We ran DFT-r2SCAN on substitutional Se at the Σ5(310)[001] symmetric tilt grain boundary in fcc Cu (one Se atom per 0.20 nm² of boundary, pulled along its normal at 0 K with the lateral lattice held, 40-site bicrystal 3.6 Å across at its narrowest with boundaries 12 Å apart) (remark: not checked against measurements) and found that its relative difference in ideal tensile strength (segregated minus clean boundary) is -34.8 %.

We ran RPBE on Si substituting for Mo at the Σ5 (310)[001] symmetric tilt grain boundary in bcc Mo (one Si atom per 0.31 nm² of boundary, pulled along its normal at 0 K with the lateral lattice held, 52-site bicrystal 5.2 Å across at its narrowest with boundaries 13 Å apart) (remark: not checked against measurements; too small to tell from the scatter between runs) and found that its relative difference in ideal tensile strength (segregated minus clean boundary) is -3.5 %.